K2Ca8O9 in R-3m by r2SCAN -> E_form -2.84 eV per atom
Ni4MnS4 in P-42m by r2SCAN+rVV10 -> E_form -0.47 eV per atom
tetragonal Er2Ti2ReSi3 in I4/m by r2SCAN -> E_form -0.65 eV per atom
Hg3ReO6 in P-1 by r2SCAN+rVV10 -> E_form -1.01 eV per atom